Computed values

MgGa₄Al intermetallic in #12 by r2SCAN -> formation energy 0.0 eV per atom
uranium iridium silicide (UIr₂Si₂) in #139 by r2SCAN -> reflectance (450 nm) 50 %, reflectance (550 nm) 51 %, reflectance (633 nm) 51 %, reflectance (650 nm) 51 %
Ba2Mg2Sb3 in C2/m by r2SCAN+rVV10 -> distance to the next valence band 0.33 eV
LiY2AlO in P4/mmm by r2SCAN -> mean Bader basin volume (Li) 3.5 Å³, mean Bader basin volume (Y) 17.2 Å³, mean Bader basin volume (Al) 39.9 Å³, mean Bader basin volume (O) 15.2 Å³
Pd5InAl4 in P4/mmm by r2SCAN -> shear modulus 53.9 GPa, Young's modulus 145 GPa, Poisson ratio 0.35, density 8.44 g/cm³, hydrostatic bulk modulus 159 GPa, universal anisotropy index 0.83
HfPdAuIn intermetallic in #216 by r2SCAN -> volume 18 Å³ per atom
C32H24N6O2 in P-1 by r2SCAN+rVV10 shifted to the HSE06 gap -> onset of direct absorption at 1 per μm 3.94 eV, theoretical onset above band gap 0.02 eV, onset of direct absorption at 10 per μm 4.03 eV, direct absorption at 589 nm 0.00 per μm, efficiency of an ideal solar cell 0.5 μm thick by direct absorption 0.0 %
LaMg₃Al₈ intermetallic in #156 by r2SCAN (remark: metallic, and in good metals electrons carry most of the heat) -> electronic thermal conductivity by Wiedemann Franz at 300 K 33 W/(m K), bulk over shear modulus 2.09, longitudinal sound speed 6.06 km/s, transverse sound speed 3.28 km/s, mean sound speed 3.66 km/s, Debye temperature 405 K, minimum lattice thermal conductivity 0.97 W/(m K)
calcium zinc silicide (Ca₂Zn₃Si) in #69 by r2SCAN -> mean Bader charge (Ca) 1.37 e, mean Bader charge (Zn) -0.53 e, mean Bader charge (Si) -1.16 e
platinum (Pt) in #229 by r2SCAN -> mean Bader basin volume (Pt) 15.5 Å³
Y₃Pt₃Ga₈ intermetallic in #12 by r2SCAN -> formation energy -0.9 eV per atom
ScZr₂Ni₉ intermetallic in #166 by r2SCAN -> nearest neighbours (Ni–Ni) 2.37 Å, nearest neighbours (Zr–Ni) 2.71 Å, nearest neighbours (Sc–Ni) 2.77 Å